Calculated properties

At the mTASK level, the (001) Pd2Al surface (Pnma, #62) (d_slab = 3.9 Å) (remark: doubtful) shows a density of states within about 0.2 eV of the Fermi level of 0.389 states/eV per atom.

At the HISS+SOC level, a (010)-oriented film of Sc3In2Se6 (slab thickness of about 12 Å, surface indexed in the ordered cell) shows a density of states within about 0.2 eV of the Fermi level of 0.173 states/eV per atom.

At the rVV10 level, SrNiCu2 (R3m, #160) shows a density of states within about 0.2 eV of the Fermi level of 0.479 states/eV per atom and a mean Fermi velocity of 5.162 10⁵ m/s.

According to DFT-PBEsol, the (10-10) CaIr2RhAl4 surface (R-3m, #166) (d_slab = 3.6 Å) (remark: doubtful) has a density of states within about 0.2 eV of the Fermi level of 0.440 states/eV per atom.

At the DFT (LDA) level, the (10-10) In3Se surface (R-3m, #166) (d_slab = 5.7 Å) shows a density of states within about 0.2 eV of the Fermi level of 0.312 states/eV per atom.

According to DFT-PBEsol, a (100) film of YMnSiN (about 7 Å thick (on the ordered crystal's own axes), with Co for the outermost Mn) has a density of states within about 0.2 eV of the Fermi level of 0.319 states/eV per atom, a spin polarisation near the Fermi level of 19.41 % and a largest spin moment on one atom of 1.703 μB.

At the optB88-vdW level, a (010)-oriented film of MoPt2Si2Ge (around 9 Å in thickness, indices relative to the ordered structure's axes, outermost Si exchanged for Sn) shows a density of states within about 0.2 eV of the Fermi level of 0.865 states/eV per atom.

According to DFT-PBEsol, the (11-20) ordered Hf0.5Zr0.5As0.5P0.5 surface (P-6m2, #187) (d_slab = 3.7 Å) has a density of states within about 0.2 eV of the Fermi level of 0.477 states/eV per atom.

At the DFT-r2SCAN level, a (110) film of Ru2Rh2NiAl5 (about 8 Å thick, with Pt for the outermost Ru) (remark: doubtful) shows a density of states within about 0.2 eV of the Fermi level of 0.349 states/eV per atom.

At the PBEsol+U+D3(BJ) level, a (11-20)-oriented film of GdPtP (≈10 Å thick, Gd → Y substitution at the outermost Gd sites) shows a density of states within about 0.2 eV of the Fermi level of 0.362 states/eV per atom, a spin polarisation near the Fermi level of -1.33 % and a largest spin moment on one atom of 7.103 μB.

According to DFT-HSE06, ScAu4 (I4/m, #87) has a density of states within about 0.2 eV of the Fermi level of 0.238 states/eV per atom.

According to HISS, the (110) Ru2CoCuAl4 surface (P4mm, #99) (d_slab = 6.3 Å) has a density of states within about 0.2 eV of the Fermi level of 0.253 states/eV per atom, a spin polarisation near the Fermi level of 16.07 % and a largest spin moment on one atom of 1.808 μB.

According to DFT (LDA), the (001) SrRhAs surface (P213, #198) (d_slab = 13.0 Å) has a density of states within about 0.2 eV of the Fermi level of 0.525 states/eV per atom.

At the TASK level, the (010) Ag2AsS3 surface (Imm2, #44) (d_slab = 22.8 Å) shows a density of states within about 0.2 eV of the Fermi level of 0.327 states/eV per atom.

At the r2SCAN+SOC level, the (001) Pd8AuIn2 surface (Immm, #71) (d_slab = 12.0 Å) shows a density of states within about 0.2 eV of the Fermi level of 0.677 states/eV per atom.

According to DFT-HSE06, the (001) RuAl8 surface (I4/mmm, #139) (d_slab = 7.8 Å) (remark: doubtful) has a density of states within about 0.2 eV of the Fermi level of 0.269 states/eV per atom.

According to r2SCAN+SOC, La4BBrCl4 (C2/m, #12) has a density of states within about 0.2 eV of the Fermi level of 0.439 states/eV per atom.

At the vdW-DF3-opt2 level, the (100) SrZn2Al5 surface (Immm, #71) (d_slab = 10.4 Å) shows a density of states within about 0.2 eV of the Fermi level of 0.335 states/eV per atom.

At the DFT-HSE06 level, the (110) Sc2MoMn surface (P4mm, #99) (d_slab = 8.5 Å) shows a density of states within about 0.2 eV of the Fermi level of 0.459 states/eV per atom.

According to r2SCAN+SOC, the (110) Zr2CrZn surface (P4/mmm, #123) (d_slab = 9.2 Å) has a density of states within about 0.2 eV of the Fermi level of 0.723 states/eV per atom, a largest spin moment on one atom of 3.419 μB and a largest orbital moment on one atom, in size of 0.025 μB.

At the DFT-PBEsol level, ScNbC2 (P63/mmc, #194) shows a density of states within about 0.2 eV of the Fermi level of 0.166 states/eV per atom, a shear modulus (Hill average) of 146.9 GPa, a Young's modulus (Hill average) of 364.8 GPa, an elastic constant C11 of 431.8 GPa, an elastic constant C12 of 110.7 GPa and an elastic constant C13 of 172.2 GPa.

At the DFT-r2SCAN level, CoPdNi2 (P3m1, #156) shows a density of states within about 0.2 eV of the Fermi level of 1.217 states/eV per atom, a mean Fermi velocity of 2.850 10⁵ m/s, a spin polarisation near the Fermi level of -76.13 % and a largest spin moment on one atom of 2.094 μB.

According to TASK, the (110) surface of MgMnRhPt (F-43m) (8.6 Å film) has a density of states within about 0.2 eV of the Fermi level of 0.425 states/eV per atom, a spin polarisation near the Fermi level of 5.62 % and a largest spin moment on one atom of 4.303 μB.

At the DFT-PBEsol level, the (110) CaIr2Sn2 surface (P4/nmm, #129) (d_slab = 8.7 Å) shows a density of states within about 0.2 eV of the Fermi level of 0.568 states/eV per atom.